Formula	Space group	Case	Method	Remark	Result
L12 CrPt3(311)	Pm-3m, cubic	slab thickness = 7.0 Å	HSE06	-	computed band gap 0.0 eV
TiPd	-	(010)-cut slab, ~11 Å thick, indexed on the ordered crystal's axes, outermost Pd replaced by Pt	HSE06	-	density of states within about 0.2 eV of the Fermi energy 0.756 states/eV per atom
HfPdSb	Pnma	(010) surface, 10.9 Å film	r2SCAN	-	density of states within about 0.2 eV of the Fermi energy 0.522 states/eV per atom
AlB2-type yttrium disilicide	-	-	LDA	-	density of states within about 0.4 eV of the Fermi energy 0.528 states/eV per atom
InGa2TeSe2	Cm, monoclinic	-	vdW-DF-cx	doubtful: it includes the strain energy of another functional's geometry	formation energy from the elements -0.5 eV atom⁻¹
SrAu3Ge	C2/m, monoclinic	-	WC	-	density of states within about 0.4 eV of the Fermi energy 0.373 states/eV per atom
Yb2SnGe2	P4/mbm, tetragonal	Zn_Ge center, 1 out of 12	SG4	doubtful	density of states within about 0.4 eV of the Fermi energy 0.392 states/eV per atom
AgSn2Bi(010)	P21/m, monoclinic	slab thickness = 13.0 Å	WC	-	specific surface energy 0.7 J/m^2
YScSe2	Cm, monoclinic	-	r2SCAN	-	computed band gap 0.0 eV
In2Sb2Se3Te3	C2/m	sheet, 1 layer	HSE12	-	computed band gap 0.0 eV
ordered NbAs0.5P0.5	Pc, monoclinic	Hf_Nb center (next to 1 As and 5 P), 1 out of 16	r2SCAN	doubtful	computed energy of the lowest unoccupied state relative to the highest occupied state 0.000 eV
MgLaZn2In	I-4m2	-	r²SCAN+D4+SOC	-	average volume per atom 22 Å³ per atom
ordered CaMg5Al1.5Ga0.5	C2, monoclinic	-	BEEF-vdW	doubtful: it includes the strain energy of another functional's geometry	formation energy from the elements -0.1 eV atom⁻¹
Nb5Co6Pt	Immm	-	SevenNet-0 (machine-learned potential)	doubtful: it relaxed to a cell whose proportions differ from the given one's by over 8%	formation energy from the elements -0.1 eV atom⁻¹
ordered HfSe1.25Te0.75	Pm, monoclinic	free-standing 2D crystal, 1-layer	LDA	-	WF 5.2 eV
In2SiO5	P-1, triclinic	Mg_In center (site 4 of 4), 1 out of 8	SevenNet-0 (machine-learned potential)	-	substitution energy E_sub -1.1 eV